Task: estimate the optB88-vdW result for MoWS₃Se in #156.
Answer: formation enthalpy -0.97 eV atom⁻¹